We ran ωB97X-D3(BJ) on gaseous TiCl(NH2) (name: amidochlorotitanium) and found that its Hirshfeld charge of the titanium atom is 0.47 e, its Hirshfeld charge of the chlorine atom is -0.28 e, its net Hirshfeld charge on the amido (NH2) group is -0.19 e, its net Hirshfeld spin population at the Ti site is 1.96, its net Hirshfeld spin population at the Cl site is 0.02 and its amido ligand spin population (Hirshfeld) is 0.02. When gaseous TiCl3(acac)⁺ (doublet, cation of: (acetylacetonato)trichlorotitanium) is calculated with ωB97X-D3(BJ), the Hirshfeld charge of the titanium atom is 0.48 e, the charge on each chlorine atom by Hirshfeld partitioning is -0.06 e, the net Hirshfeld charge on the acetylacetonato ligand is 0.70 e, the net Hirshfeld spin population at the Ti site is 0.01, the Hirshfeld spin population per Cl atom is 0.01 and the Hirshfeld spin population on the acetylacetonato ligand is 0.97. When gaseous Ti(OMe)⁺ (triplet, cation of: methoxotitanium) is calculated with ωB97X-D3(BJ), the Hirshfeld charge of the titanium atom is 1.02 e, the Hirshfeld partial charge on the methoxido ligand is -0.02 e, the net Hirshfeld spin population at the Ti site is 2.00 and the Hirshfeld spin population of the methoxide ligand is 0.00. We ran ωB97X-D3(BJ) on gaseous TiMeF3⁻ (doublet, anion of: trifluoro(methyl)titanium) and found that its Hirshfeld charge of the titanium atom is 0.42 e, its Hirshfeld charge on the CH₃ ligand is -0.34 e, its lowest Hirshfeld (stockholder) charge at any one fluorine centre is -0.37 e, its max. Hirshfeld charge on one F atom is -0.35 e, its net Hirshfeld spin population at the Ti site is 0.91 and its Hirshfeld spin population on the methyl ligand is 0.02. We ran ωB97X-D3(BJ) on gaseous TiHCl2 (name: dichlorohydridotitanium) and found that its Hirshfeld charge of the titanium atom is 0.51 e, its Hirshfeld charge of the hydrogen atom is -0.15 e, its charge on each chlorine atom by Hirshfeld partitioning is -0.18 e, its net Hirshfeld spin population at the Ti site is 1.01, its net Hirshfeld spin population at the H site is -0.02 and its Hirshfeld spin population per Cl atom is 0.00. We ran ωB97X-D3(BJ) on gaseous Ti(NHMe)(OMe)3⁺ (doublet, cation of: trimethoxo(methylamido)titanium) and found that its Hirshfeld charge of the titanium atom is 0.71 e, its Hirshfeld charge on the methylamido ligand is 0.42 e, its Hirshfeld charge per OMe ligand is -0.05 e, its net Hirshfeld spin population at the Ti site is 0.01, its Hirshfeld spin population on the methylamido ligand is 0.94 and its Hirshfeld spin population per methoxide ligand is 0.03. We ran ωB97X-D3(BJ) on gaseous TiF(NMe2) (name: (dimethylamido)fluorotitanium) and found that its Hirshfeld charge of the titanium atom is 0.46 e, its Hirshfeld charge of the fluorine atom is -0.32 e, its partial charge of the N(CH₃)₂ ligand by Hirshfeld partitioning is -0.14 e, its net Hirshfeld spin population at the Ti site is 1.93, its net Hirshfeld spin population at the F site is 0.02 and its Hirshfeld spin population of the NMe2 group is 0.06. We ran ωB97X-D3(BJ) on gaseous Ti(SH)3 (name: tris(sulfanyl)titanium) and found that its Hirshfeld charge of the titanium atom is 0.38 e, its Hirshfeld charge on each SH ligand is -0.12 e, its net Hirshfeld spin population at the Ti site is 1.00 and its Hirshfeld spin population on each sulfanyl ligand is -0.01. We ran ωB97X-D3(BJ) on gaseous Ti(SiMe3)Cl3 (name: trichloro(trimethylsilyl)titanium) and found that its Hirshfeld charge of the titanium atom is 0.33 e, its Hirshfeld charge on the trimethylsilyl ligand is 0.11 e and its charge on each chlorine atom by Hirshfeld partitioning is -0.14 e. We ran ωB97X-D3(BJ) on gaseous TiHF (name: fluorohydridotitanium) and found that its Hirshfeld charge of the titanium atom is 0.50 e, its Hirshfeld charge of the hydrogen atom is -0.20 e, its Hirshfeld charge of the fluorine atom is -0.30 e, its net Hirshfeld spin population at the Ti site is 1.99, its net Hirshfeld spin population at the H site is -0.01 and its net Hirshfeld spin population at the F site is 0.02. When gaseous TiH (name: titanium monohydride) is calculated with ωB97X-D3(BJ), the Hirshfeld charge of the titanium atom is 0.22 e, the Hirshfeld charge of the hydrogen atom is -0.22 e, the net Hirshfeld spin population at the Ti site is 2.98 and the net Hirshfeld spin population at the H site is 0.02. We ran ωB97X-D3(BJ) on gaseous TiBr2 (name: titanium dibromide) and found that its Hirshfeld charge of the titanium atom is 0.46 e, its charge on each bromine atom by Hirshfeld partitioning is -0.23 e, its net Hirshfeld spin population at the Ti site is 1.97 and its Hirshfeld spin population per Br atom is 0.02.